{"compound": "K4P2S6·4H2O", "space_group": "P21/c", "method": "r²SCAN", "bulk modulus [GPa]": 21}